Simulation summary

Crystal  Space group  Functional  Energy above hull [meV/atom]  Cohesive energy [eV/atom]  Density [g/cm³]
monoclinic Cl6 H1 K2 Sc1  C2/m  r2SCAN+rVV10  34  3.68  2.26